Formula & Space group & System & Method & Remark & Result \\
\hline
cubic CoRh$_{7}$ & Fm-3m & - & HISS & not the ground state & mean density of states in a window of roughly ±0.4 eV centred on E$_{F}$ 0.663 states/eV per atom; DOS spin polarization near E$_{F}$ -1.50 %; highest spin magnetic moment among all atomic sites 2.598 Bohr magnetons \\
monoclinic Ti$_{3}$Hf$_{2}$Si$_{4}$ & P2$_{1}$/c & - & r²SCAN+SOC & - & mean density of states in a window of roughly ±0.4 eV centred on E$_{F}$ 0.562 states/eV per atom \\
rhombohedral PtY$_{8}$Se$_{3}$S$_{4}$ & R-3m & neutral antisite sulfur on the selenium sublattice (SSe), supercell of 32 atoms & TASK & - & mean density of states in a window of roughly ±0.4 eV centred on E$_{F}$ 0.398 states/eV per atom \\
rhombohedral TcNa$_{2}$I$_{6}$ & R-3 & bromine replacing iodine (BrI), site fraction 1/24 & rVV10 & - & mean density of states in a window of roughly ±0.4 eV centred on E$_{F}$ 0.844 states/eV per atom \\